Relaxed structures from a DFT study of Ta on Hf's site next to a vacancy of Hf in HfZrO4 (Pc)

They can include metastable forms and reference structures, such as a clean host or a free molecule. Learned potentials proposed many of the starting structures, and made any amorphous part.

A periodic cell (Hf22O96TaZr24, charge -1), relaxed in HSE06:
143
Lattice="-5.2703 -10.0914 5.0721 -5.2277 5.0457 -10.1443 5.2845 -5.0457 -10.1443" pbc="T T T"
Zr -0.098 -1.169 -17.736
O -1.37 -4.862 -16.463
O -1.373 0.167 -16.473
O -0.668 -2.2 -15.948
Hf -2.418 -6.238 -15.213
Hf 0.206 -3.886 -15.208
Hf -2.408 -1.202 -15.215
O -3.814 -5.221 -13.994
O -3.77 -0.176 -13.953
O -1.18 -4.861 -13.922
O -1.152 0.145 -13.947
O -4.447 -2.863 -13.57
O -4.513 -7.916 -13.38
O -1.902 -7.211 -13.373
O 0.739 -2.881 -13.412
O -1.877 -2.214 -13.431
Zr -2.752 -8.899 -12.675
Zr -0.128 -6.242 -12.679
Zr -2.81 -3.922 -12.711
Zr 2.497 -3.873 -12.67
Zr -0.138 -1.205 -12.672
Zr -2.737 1.214 -12.667
Zr -5.389 -6.187 -12.614
O -3.774 -5.453 -11.492
O -4.009 -10.229 -11.39
O -1.39 -9.887 -11.401
O 1.237 -5.238 -11.397
O 3.875 -4.879 -11.398
O -1.403 -4.836 -11.354
O -3.989 -0.084 -11.416
O -1.37 0.195 -11.401
O -3.591 -2.643 -11.043
O -5.021 -2.417 -10.997
O -5.924 -7.266 -10.86
O 1.892 -2.84 -10.892
O -0.818 -2.24 -10.89
O -0.728 -7.166 -10.831
O -3.317 2.222 -10.848
O -3.244 -7.881 -10.734
Ta -2.477 -6.161 -10.165
Hf -2.426 -11.255 -10.142
Hf -5.061 -8.907 -10.089
Hf 0.16 -8.877 -10.14
Hf 2.834 -6.224 -10.134
Hf 0.196 -3.87 -10.136
Hf -2.428 -1.104 -10.128
Hf -5.059 1.165 -10.124
O -3.797 -10.292 -8.865
O -1.179 -9.928 -8.888
O -3.686 -5.381 -8.857
O 1.459 -5.212 -8.88
O -1.19 -4.914 -8.92
O 4.102 -4.886 -8.882
O -3.831 -0.2 -8.861
O -6.471 0.201 -8.885
O -1.195 0.199 -8.883
O -6.57 -4.918 -8.833
O -1.904 -12.295 -8.36
O -7.126 -7.274 -8.365
O -1.892 -7.253 -8.407
O -1.927 -2.19 -8.383
O -4.555 -7.941 -8.281
O 0.725 -7.906 -8.347
O 3.36 -7.211 -8.337
O 0.698 -2.872 -8.343
O -7.153 -2.152 -8.333
O -4.541 2.174 -8.334
O -4.536 -2.937 -7.884
Zr -5.398 -6.137 -7.682
Zr -7.978 -3.913 -7.664
Zr -0.157 -11.297 -7.611
Zr -2.779 -8.888 -7.611
Zr 2.507 -8.893 -7.604
Zr -0.146 -6.227 -7.615
Zr -2.814 -3.879 -7.61
Zr 2.5 -3.851 -7.591
Zr -5.392 -1.233 -7.57
Zr -0.149 -1.174 -7.604
Zr -2.777 1.191 -7.589
O 1.234 -10.293 -6.365
O -1.407 -9.933 -6.365
O -4.044 -10.285 -6.325
O -3.999 -5.273 -6.309
O -9.265 -5.227 -6.339
O 1.228 -5.239 -6.331
O -1.38 -4.868 -6.343
O -6.615 -4.828 -6.317
O -4.013 -0.192 -6.309
O -1.416 0.187 -6.335
O 1.931 -7.904 -5.852
O -0.718 -12.311 -5.833
O -3.299 -7.924 -5.759
O -0.719 -7.25 -5.842
O -5.958 -7.217 -5.802
O -8.575 -2.863 -5.785
O 1.918 -2.846 -5.819
O -0.697 -2.173 -5.799
O -3.343 2.204 -5.8
O -5.935 -2.139 -5.673
O -3.241 -2.931 -5.619
Hf 0.211 -13.95 -5.055
Hf -2.443 -11.265 -5.072
Hf -5.057 -8.881 -5.083
Hf 0.181 -8.938 -5.129
Hf -7.666 -6.205 -5.074
Hf -2.417 -6.213 -5.053
Hf -5.031 -3.864 -5.082
Hf 0.191 -3.86 -5.086
Hf -2.439 -1.187 -5.048
O -1.183 -9.915 -3.86
O -3.829 -10.291 -3.808
O -9.059 -5.227 -3.796
O -3.803 -5.24 -3.773
O -6.436 -4.847 -3.797
O -1.181 -4.841 -3.798
O -3.832 -0.192 -3.79
O -1.201 0.189 -3.807
O -1.904 -12.312 -3.322
O -4.543 -7.903 -3.267
O -7.178 -7.212 -3.25
O 0.713 -2.866 -3.274
O -1.835 -7.24 -3.24
O -4.55 -2.898 -3.188
O -1.924 -2.167 -3.218
Zr -2.75 -8.93 -2.55
Zr -0.023 -6.254 -2.581
Zr -5.403 -6.22 -2.538
Zr -2.756 -3.892 -2.508
Zr -0.15 -1.186 -2.536
O -1.54 -10.078 -1.402
O -4.097 -10.229 -1.273
O -4.07 -5.212 -1.235
O -1.405 -5.11 -1.237
O -0.747 -2.254 -0.75
O -3.223 -7.895 -0.719
O -5.955 -7.224 -0.727
O -3.34 -2.881 -0.693
Hf -2.435 -11.225 0.006
Hf -5.091 -8.92 -0.004
Hf -2.575 -6.182 0.107
O -3.896 -10.293 1.249
O -3.879 -5.197 1.27
O -4.518 -7.887 1.755

A periodic cell (Hf22O96TaZr24, charge -3), relaxed in HSE06:
143
Lattice="-5.2703 -10.0914 5.0721 -5.2277 5.0457 -10.1443 5.2845 -5.0457 -10.1443" pbc="T T T"
Zr -0.107 -1.173 -17.752
O -1.099 -4.602 -16.554
O -1.363 0.145 -16.457
O -3.265 -2.841 -15.903
O -0.59 -2.191 -15.786
Ta 0.188 -3.921 -15.241
Hf -2.409 -1.188 -15.165
O -3.784 -0.15 -13.951
O -3.946 -5.166 -13.9
O -1.045 -4.7 -13.935
O -1.161 0.189 -13.922
O -4.549 -7.95 -13.354
O 0.74 -2.857 -13.45
O -4.501 -2.797 -13.438
O -1.918 -2.149 -13.351
O -1.899 -7.161 -12.976
Zr -2.767 -3.946 -12.765
Zr -5.356 -6.19 -12.729
Zr -0.181 -6.206 -12.705
Zr 2.501 -3.862 -12.687
Zr -0.136 -1.21 -12.673
Zr -2.752 1.19 -12.655
Zr -2.761 -8.864 -12.648
O -4.007 -10.296 -11.39
O -1.371 -9.897 -11.389
O -3.983 -5.262 -11.391
O 1.258 -5.232 -11.426
O 3.875 -4.861 -11.401
O -1.368 -4.824 -11.403
O -4.028 -0.191 -11.396
O -1.407 0.172 -11.388
O -5.939 -7.242 -10.856
O -3.308 -2.871 -10.901
O 1.912 -2.851 -10.896
O -5.946 -2.199 -10.905
O -0.676 -2.175 -10.829
O -3.317 2.159 -10.838
O -3.302 -7.961 -10.747
O -0.601 -7.162 -10.706
Hf -2.398 -6.235 -10.167
Hf -5.028 -3.87 -10.152
Hf 0.2 -3.891 -10.155
Hf -2.431 -11.267 -10.131
Hf -5.062 -8.917 -10.127
Hf 0.222 -8.905 -10.116
Hf 2.836 -6.23 -10.126
Hf -2.449 -1.204 -10.142
Hf -5.07 1.16 -10.118
O -3.807 -10.279 -8.864
O -1.177 -9.908 -8.869
O -3.78 -5.241 -8.88
O 1.454 -5.213 -8.885
O -6.379 -4.903 -8.906
O -1.176 -4.857 -8.874
O 4.059 -4.876 -8.857
O -3.796 -0.168 -8.864
O -6.46 0.156 -8.903
O -1.189 0.189 -8.869
O -4.48 -2.847 -8.399
O -7.147 -2.2 -8.42
O -1.923 -12.269 -8.341
O -4.566 -7.934 -8.299
O 0.758 -7.896 -8.335
O -7.179 -7.227 -8.33
O -1.922 -7.209 -8.295
O 3.358 -7.228 -8.294
O 0.731 -2.872 -8.331
O -1.891 -2.173 -8.327
O -4.534 2.179 -8.323
Zr -0.124 -11.26 -7.573
Zr -2.779 -8.906 -7.601
Zr -5.397 -6.222 -7.607
Zr -0.134 -6.242 -7.611
Zr -2.765 -3.87 -7.618
Zr 2.505 -3.864 -7.597
Zr -0.132 -1.181 -7.613
Zr -2.768 1.176 -7.602
Zr 2.498 -8.963 -7.534
Zr -8.047 -3.775 -7.504
Zr -5.452 -1.216 -7.547
O 1.099 -10.107 -6.454
O -4.058 -10.268 -6.327
O -1.468 -9.92 -6.331
O -9.291 -5.329 -6.316
O -4.025 -5.224 -6.345
O 1.235 -5.226 -6.335
O -6.664 -4.914 -6.344
O -1.383 -4.851 -6.338
O -3.994 -0.192 -6.291
O -1.385 0.179 -6.337
O -5.899 -2.304 -5.966
O -8.698 -2.949 -5.879
O -0.742 -12.265 -5.779
O -3.348 -7.898 -5.778
O -5.981 -7.248 -5.786
O -0.705 -7.227 -5.798
O -3.281 -2.875 -5.789
O 1.941 -2.855 -5.782
O -0.677 -2.175 -5.784
O -3.37 2.145 -5.753
Hf 0.229 -13.93 -5.069
Hf -2.471 -11.265 -5.075
Hf -5.093 -8.917 -5.071
Hf 0.197 -8.946 -5.061
Hf -7.724 -6.219 -5.071
Hf -2.435 -6.216 -5.082
Hf 0.2 -3.868 -5.076
Hf -5.093 -3.848 -5.096
Hf -2.427 -1.183 -5.073
O -3.826 -0.134 -3.856
O -3.856 -10.277 -3.802
O -1.269 -9.88 -3.826
O -9.102 -5.244 -3.8
O -3.824 -5.235 -3.81
O -1.194 -4.853 -3.82
O -6.472 -4.837 -3.808
O -1.189 0.183 -3.808
O -1.93 -12.263 -3.271
O -4.569 -7.911 -3.265
O -1.936 -7.206 -3.271
O 0.694 -2.869 -3.252
O -4.557 -2.844 -3.301
O -1.935 -2.162 -3.256
O -7.195 -7.213 -3.247
Zr -2.79 -8.904 -2.548
Zr -5.424 -6.208 -2.538
Zr -0.154 -6.225 -2.539
Zr -2.8 -3.858 -2.549
Zr -0.145 -1.172 -2.528
O -4.02 -10.279 -1.263
O -1.394 -9.9 -1.284
O -4.047 -5.221 -1.282
O -1.419 -4.852 -1.28
O -3.36 -7.893 -0.758
O -6.004 -7.246 -0.74
O -3.327 -2.866 -0.736
O -0.721 -2.199 -0.702
Hf -2.431 -11.243 0.011
Hf -5.064 -8.913 0.004
Hf -2.452 -6.214 -0.021
O -3.822 -5.231 1.234
O -3.827 -10.251 1.274
O -4.58 -7.883 1.754

A periodic cell (Hf22O96TaZr24, charge -1), relaxed in DD-r2SCAN (20.5% exact exchange):
143
Lattice="-5.2573 -10.0683 5.0593 -5.2122 5.0342 -10.1186 5.2723 -5.0342 -10.1186" pbc="T T T"
Zr -0.097 -1.162 -17.693
O -1.357 -4.845 -16.424
O -1.36 0.175 -16.431
O -0.664 -2.187 -15.895
Hf -2.414 -6.215 -15.173
Hf 0.205 -3.877 -15.172
Hf -2.403 -1.191 -15.179
O -3.813 -5.211 -13.959
O -1.186 -4.836 -13.892
O -3.767 -0.176 -13.923
O -1.157 0.158 -13.915
O -4.449 -2.862 -13.523
O 0.728 -2.881 -13.37
O -1.885 -2.192 -13.386
O -4.51 -7.904 -13.339
O -1.908 -7.178 -13.328
Zr -0.129 -6.222 -12.65
Zr -2.806 -3.907 -12.675
Zr -2.744 -8.877 -12.648
Zr -5.376 -6.167 -12.585
Zr 2.491 -3.861 -12.64
Zr -0.138 -1.197 -12.642
Zr -2.728 1.214 -12.638
O -3.762 -5.439 -11.461
O -3.991 -10.206 -11.363
O -1.378 -9.856 -11.376
O 1.24 -5.226 -11.37
O 3.872 -4.859 -11.369
O -3.971 -0.085 -11.388
O -1.359 0.2 -11.373
O -1.395 -4.82 -11.327
O -3.589 -2.638 -10.996
O 1.887 -2.832 -10.855
O -5.023 -2.4 -10.947
O -0.819 -2.231 -10.851
O -5.908 -7.242 -10.823
O -0.723 -7.143 -10.791
O -3.307 2.216 -10.807
O -3.234 -7.863 -10.697
Hf -2.422 -11.224 -10.12
Hf -5.048 -8.884 -10.068
Hf 0.16 -8.856 -10.117
Hf 2.825 -6.204 -10.111
Ta -2.47 -6.144 -10.139
Hf 0.194 -3.861 -10.113
Hf -2.425 -1.096 -10.106
Hf -5.048 1.162 -10.101
O -1.186 -9.893 -8.87
O 1.447 -5.205 -8.862
O -1.194 -4.892 -8.9
O 4.081 -4.864 -8.863
O -6.462 0.211 -8.866
O -1.202 0.208 -8.865
O -3.797 -10.271 -8.847
O -3.682 -5.364 -8.842
O -6.556 -4.892 -8.823
O -3.833 -0.207 -8.842
O -1.894 -7.222 -8.375
O -1.937 -2.171 -8.35
O -1.909 -12.251 -8.332
O -4.551 -7.925 -8.255
O 0.715 -7.897 -8.317
O -7.118 -7.237 -8.333
O 3.341 -7.179 -8.306
O 0.685 -2.873 -8.314
O -7.144 -2.131 -8.302
O -4.539 2.16 -8.304
O -4.55 -2.956 -7.823
Zr -5.383 -6.112 -7.669
Zr -0.158 -11.265 -7.595
Zr -2.774 -8.866 -7.593
Zr 2.5 -8.871 -7.587
Zr -0.143 -6.208 -7.598
Zr -7.958 -3.899 -7.647
Zr -2.804 -3.87 -7.589
Zr 2.494 -3.84 -7.574
Zr -5.378 -1.229 -7.55
Zr -0.149 -1.167 -7.586
Zr -2.771 1.19 -7.573
O -1.398 -9.902 -6.351
O -4.028 -10.261 -6.311
O 1.237 -10.269 -6.349
O -3.978 -5.268 -6.293
O -9.234 -5.214 -6.324
O 1.233 -5.227 -6.316
O -6.592 -4.81 -6.307
O -1.369 -4.848 -6.328
O -3.994 -0.194 -6.295
O -1.406 0.195 -6.32
O -0.716 -12.275 -5.809
O 1.928 -7.886 -5.824
O -5.941 -7.193 -5.776
O -0.715 -7.225 -5.815
O -8.55 -2.856 -5.758
O 1.914 -2.838 -5.795
O -0.693 -2.16 -5.772
O -3.334 2.198 -5.775
O -3.288 -7.908 -5.731
O -3.224 -2.927 -5.588
O -5.917 -2.121 -5.636
Hf -2.44 -11.232 -5.062
Hf -5.048 -8.859 -5.071
Hf 0.178 -8.915 -5.117
Hf -7.649 -6.184 -5.065
Hf -5.019 -3.851 -5.078
Hf 0.19 -3.849 -5.074
Hf 0.207 -13.916 -5.044
Hf -2.414 -6.194 -5.042
Hf -2.434 -1.178 -5.036
O -1.192 -9.88 -3.855
O -3.83 -10.272 -3.803
O -9.046 -5.219 -3.792
O -3.803 -5.23 -3.77
O -6.429 -4.823 -3.796
O -1.185 -4.82 -3.792
O -3.832 -0.194 -3.786
O -1.207 0.2 -3.802
O -1.909 -12.269 -3.308
O 0.702 -2.865 -3.257
O -4.543 -7.892 -3.249
O -7.17 -7.18 -3.233
O -1.843 -7.207 -3.221
O -4.548 -2.898 -3.172
O -1.929 -2.145 -3.199
Zr -0.029 -6.236 -2.572
Zr -2.746 -8.906 -2.546
Zr -5.391 -6.199 -2.536
Zr -2.751 -3.879 -2.507
Zr -0.15 -1.177 -2.531
O -1.533 -10.046 -1.399
O -4.082 -10.205 -1.27
O -4.052 -5.201 -1.235
O -1.395 -5.085 -1.233
O -3.217 -7.878 -0.705
O -5.939 -7.198 -0.714
O -3.331 -2.874 -0.68
O -0.744 -2.24 -0.737
Hf -2.432 -11.191 0.003
Hf -5.081 -8.896 -0.006
Hf -2.567 -6.162 0.101
O -3.894 -10.272 1.241
O -3.877 -5.19 1.26
O -4.518 -7.876 1.76

A periodic cell (Hf22O96TaZr24, charge -3), relaxed in DD-r2SCAN (20.5% exact exchange):
143
Lattice="-5.2573 -10.0683 5.0593 -5.2122 5.0342 -10.1186 5.2723 -5.0342 -10.1186" pbc="T T T"
Zr -0.102 -1.17 -17.706
O -1.085 -4.586 -16.511
O -1.348 0.148 -16.412
O -3.251 -2.84 -15.847
O -0.582 -2.182 -15.73
Ta 0.193 -3.912 -15.197
Hf -2.401 -1.184 -15.126
O -3.937 -5.166 -13.872
O -1.046 -4.691 -13.905
O -3.78 -0.16 -13.916
O -1.166 0.193 -13.887
O 0.735 -2.863 -13.399
O -4.496 -2.807 -13.389
O -4.544 -7.946 -13.305
O -1.917 -2.138 -13.307
O -1.915 -7.117 -12.898
Zr -5.339 -6.178 -12.696
Zr -0.174 -6.188 -12.669
Zr -2.756 -3.945 -12.736
Zr 2.5 -3.855 -12.652
Zr -2.75 -8.844 -12.613
Zr -0.133 -1.206 -12.638
Zr -2.742 1.184 -12.621
O -3.983 -10.275 -11.361
O -1.355 -9.868 -11.358
O -3.963 -5.253 -11.364
O 1.266 -5.225 -11.395
O -1.351 -4.803 -11.372
O 3.877 -4.847 -11.369
O -4.006 -0.195 -11.365
O -1.393 0.174 -11.357
O -3.294 -2.87 -10.857
O 1.913 -2.85 -10.852
O -5.926 -2.191 -10.864
O -5.917 -7.222 -10.811
O -0.667 -2.164 -10.783
O -3.302 2.149 -10.795
O -3.287 -7.953 -10.695
O -0.587 -7.138 -10.657
Hf -2.421 -11.238 -10.104
Hf -5.048 -8.901 -10.097
Hf 0.224 -8.888 -10.088
Hf -2.39 -6.221 -10.147
Hf 2.83 -6.215 -10.099
Hf -5.014 -3.865 -10.126
Hf 0.2 -3.883 -10.127
Hf -2.442 -1.201 -10.114
Hf -5.055 1.154 -10.091
O -3.778 -5.24 -8.862
O 1.443 -5.21 -8.863
O -6.372 -4.881 -8.88
O -1.181 -4.84 -8.855
O -6.449 0.164 -8.88
O -3.805 -10.266 -8.843
O -1.18 -9.878 -8.846
O 4.042 -4.859 -8.836
O -3.794 -0.178 -8.841
O -1.193 0.195 -8.847
O -4.476 -2.854 -8.364
O -7.134 -2.184 -8.388
O -1.922 -12.23 -8.308
O -4.564 -7.931 -8.261
O 0.751 -7.891 -8.3
O -7.166 -7.2 -8.295
O -1.925 -7.181 -8.262
O 3.343 -7.203 -8.26
O 0.721 -2.878 -8.295
O -1.894 -2.158 -8.291
O -4.526 2.163 -8.29
Zr -0.12 -11.234 -7.552
Zr -2.769 -8.888 -7.582
Zr -5.381 -6.207 -7.587
Zr -0.132 -6.227 -7.593
Zr -2.756 -3.866 -7.599
Zr 2.501 -3.858 -7.576
Zr -0.13 -1.178 -7.591
Zr -2.758 1.17 -7.582
Zr 2.493 -8.946 -7.513
Zr -8.02 -3.769 -7.482
Zr -5.436 -1.211 -7.526
O 1.105 -10.091 -6.432
O -4.037 -10.249 -6.309
O -1.454 -9.894 -6.313
O -9.255 -5.321 -6.301
O -4.004 -5.216 -6.329
O 1.242 -5.22 -6.316
O -6.634 -4.901 -6.322
O -1.37 -4.836 -6.321
O -3.974 -0.194 -6.274
O -1.371 0.183 -6.317
O -5.879 -2.29 -5.933
O -5.96 -7.227 -5.754
O -0.699 -7.207 -5.77
O -8.663 -2.951 -5.844
O -3.269 -2.874 -5.757
O 1.94 -2.854 -5.751
O -0.67 -2.166 -5.753
O -0.735 -12.235 -5.749
O -3.334 -7.885 -5.748
O -3.356 2.137 -5.723
Hf 0.229 -13.903 -5.054
Hf -2.463 -11.237 -5.061
Hf -5.079 -8.9 -5.057
Hf -7.703 -6.203 -5.054
Hf -2.428 -6.2 -5.069
Hf 0.199 -3.863 -5.063
Hf -5.081 -3.841 -5.082
Hf -2.42 -1.179 -5.058
Hf 0.197 -8.93 -5.048
O -3.852 -10.261 -3.794
O -1.272 -9.851 -3.816
O -9.086 -5.24 -3.792
O -3.823 -5.23 -3.803
O -6.465 -4.814 -3.796
O -1.199 -4.835 -3.812
O -3.821 -0.141 -3.846
O -1.193 0.189 -3.799
O -1.938 -7.179 -3.251
O -4.559 -2.849 -3.277
O -1.933 -12.225 -3.249
O -4.564 -7.904 -3.243
O -7.182 -7.185 -3.224
O 0.685 -2.875 -3.231
O -1.94 -2.146 -3.235
Zr -2.781 -8.885 -2.54
Zr -5.408 -6.192 -2.531
Zr -0.151 -6.211 -2.532
Zr -2.791 -3.852 -2.542
Zr -0.142 -1.169 -2.521
O -4.002 -10.26 -1.258
O -1.382 -9.875 -1.277
O -4.026 -5.213 -1.277
O -1.405 -4.837 -1.275
O -3.348 -7.879 -0.741
O -5.983 -7.225 -0.722
O -3.313 -2.865 -0.719
O -0.715 -2.19 -0.686
Hf -2.426 -11.216 0.014
Hf -5.051 -8.895 0.006
Hf -2.446 -6.198 -0.021
O -3.822 -5.229 1.23
O -3.825 -10.237 1.269
O -4.575 -7.88 1.766

A periodic cell (Hf22O96TaZr24, charge -1), relaxed in r2SCAN:
143
Lattice="-5.2808 -10.1022 5.078 -5.2348 5.0511 -10.1561 5.2962 -5.0511 -10.1561" pbc="T T T"
Zr -0.095 -1.166 -17.761
O -1.364 -4.862 -16.483
O -1.368 0.176 -16.489
O -0.665 -2.198 -15.952
Hf -2.422 -6.238 -15.234
Hf 0.209 -3.89 -15.231
Hf -2.411 -1.196 -15.238
O -3.825 -5.234 -14.014
O -3.777 -0.181 -13.973
O -1.157 0.162 -13.967
O -1.185 -4.851 -13.944
O -4.473 -2.879 -13.574
O -4.534 -7.933 -13.389
O -1.918 -7.2 -13.379
O 0.727 -2.893 -13.42
O -1.896 -2.197 -13.437
Zr -2.755 -8.908 -12.699
Zr -0.127 -6.244 -12.7
Zr -2.816 -3.922 -12.729
Zr 2.503 -3.875 -12.688
Zr -0.137 -1.201 -12.692
Zr -2.739 1.218 -12.687
Zr -5.398 -6.187 -12.635
O -3.783 -5.458 -11.503
O -4.011 -10.241 -11.401
O -1.387 -9.889 -11.415
O 1.243 -5.245 -11.408
O 3.886 -4.874 -11.408
O -1.402 -4.834 -11.368
O -3.991 -0.084 -11.426
O -1.367 0.204 -11.412
O -3.601 -2.646 -11.036
O -5.058 -2.412 -10.984
O -5.933 -7.268 -10.859
O 1.894 -2.839 -10.893
O -0.826 -2.241 -10.889
O -0.725 -7.171 -10.831
O -3.322 2.227 -10.844
O -3.249 -7.889 -10.735
Hf -2.431 -11.261 -10.159
Hf 0.162 -8.885 -10.157
Ta -2.48 -6.164 -10.18
Hf 2.838 -6.224 -10.15
Hf 0.196 -3.874 -10.153
Hf -5.069 -8.914 -10.107
Hf -2.433 -1.096 -10.144
Hf -5.069 1.167 -10.14
O -3.809 -10.308 -8.878
O -1.186 -9.924 -8.903
O -3.699 -5.38 -8.876
O 1.458 -5.224 -8.894
O -6.578 -4.903 -8.861
O -1.195 -4.904 -8.931
O 4.105 -4.878 -8.895
O -3.845 -0.21 -8.873
O -6.486 0.215 -8.899
O -1.203 0.212 -8.897
O -1.921 -12.291 -8.363
O -7.153 -7.257 -8.362
O -1.906 -7.244 -8.402
O -1.947 -2.175 -8.381
O -4.574 -7.952 -8.286
O 0.714 -7.925 -8.348
O 3.352 -7.201 -8.337
O 0.684 -2.886 -8.345
O -7.177 -2.138 -8.336
O -4.562 2.165 -8.335
O -4.57 -2.966 -7.863
Zr -5.405 -6.131 -7.7
Zr -7.993 -3.913 -7.679
Zr -0.158 -11.304 -7.625
Zr -2.785 -8.895 -7.623
Zr 2.513 -8.901 -7.617
Zr -0.143 -6.229 -7.628
Zr -2.814 -3.881 -7.621
Zr 2.506 -3.853 -7.604
Zr -5.401 -1.231 -7.582
Zr -0.148 -1.171 -7.616
Zr -2.782 1.195 -7.603
O 1.24 -10.305 -6.372
O -1.408 -9.936 -6.371
O -4.051 -10.297 -6.329
O -3.998 -5.285 -6.314
O -9.278 -5.232 -6.344
O 1.235 -5.246 -6.335
O -1.378 -4.863 -6.347
O -6.623 -4.826 -6.329
O -4.015 -0.196 -6.314
O -1.414 0.196 -6.339
O -0.72 -12.319 -5.828
O 1.937 -7.911 -5.843
O -0.717 -7.252 -5.835
O -5.967 -7.219 -5.793
O -8.588 -2.864 -5.777
O 1.924 -2.846 -5.814
O -0.696 -2.171 -5.791
O -3.348 2.208 -5.794
O -3.304 -7.932 -5.75
O -5.944 -2.134 -5.659
O -3.243 -2.931 -5.609
Hf 0.209 -13.962 -5.065
Hf -2.45 -11.27 -5.083
Hf -5.068 -8.887 -5.091
Hf 0.18 -8.946 -5.141
Hf -7.681 -6.206 -5.086
Hf -2.422 -6.214 -5.062
Hf -5.039 -3.865 -5.097
Hf 0.192 -3.863 -5.094
Hf -2.443 -1.182 -5.056
O -1.192 -9.912 -3.869
O -3.841 -10.309 -3.814
O -3.815 -5.251 -3.784
O -9.082 -5.24 -3.806
O -6.453 -4.836 -3.81
O -1.186 -4.834 -3.804
O -3.843 -0.197 -3.798
O -1.206 0.204 -3.816
O -1.922 -12.309 -3.32
O -4.566 -7.922 -3.26
O 0.702 -2.877 -3.27
O -7.205 -7.202 -3.246
O -1.854 -7.23 -3.235
O -4.57 -2.909 -3.186
O -1.941 -2.15 -3.212
Zr -2.756 -8.935 -2.558
Zr -0.026 -6.26 -2.58
Zr -5.413 -6.22 -2.548
Zr -2.76 -3.893 -2.517
Zr -0.149 -1.182 -2.542
O -1.54 -10.078 -1.4
O -4.101 -10.241 -1.27
O -4.073 -5.218 -1.237
O -1.404 -5.103 -1.235
O -3.229 -7.902 -0.705
O -5.965 -7.225 -0.714
O -3.346 -2.881 -0.68
O -0.748 -2.25 -0.738
Hf -2.443 -11.23 0.001
Hf -5.102 -8.926 -0.008
Hf -2.577 -6.181 0.1
O -3.906 -10.31 1.246
O -3.891 -5.21 1.265
O -4.542 -7.906 1.768
